PBEsol (partly with r²SCAN force constants) + T-matrix and Boltzmann transport gives an Au atom occupying an In lattice site in bixbyite In₂O₃ (In(S₆) site, q = 0) (remark: the same calculation in r2SCAN missed its lab check) a κ_lat(300 K) at a defect concentration of 1×10¹⁷ cm⁻³ of 12.8 W m⁻¹ K⁻¹, a lattice thermal conductivity at 300 K for a defect concentration of 1 × 10¹⁸ cm⁻³ of 12.8 W m⁻¹ K⁻¹, a lattice heat conductivity for 1 × 10¹⁹ defects per cubic centimeter at 300 K of 12.6 W m⁻¹ K⁻¹, a lattice thermal conductivity at 300 K for a defect concentration of 1 × 10²⁰ cm⁻³ of 11.3 W m⁻¹ K⁻¹ and a κph (T = 300 K, n_def = 1 × 10²¹ cm⁻³) of 7.20 W m⁻¹ K⁻¹.
r²SCAN + T-matrix and Boltzmann transport predicts that an Au atom occupying a C lattice site in 3C-SiC (charge state +1, free-carrier scattering neglected, defect concentration 1 × 10²⁰ cm⁻³) (remark: this method missed its lab check on dopants that give free carriers; the defect's scattering is probably a little low; rough, as its electronic state depends on the k-points) has a LTC at 300 K with a 20 nm boundary MFP of 28.1 W m⁻¹ K⁻¹, a LTC at 300 K with a 100 nm boundary MFP of 57.6 W m⁻¹ K⁻¹ and a LTC at 300 K with a 1000 nm boundary MFP of 85.7 W m⁻¹ K⁻¹.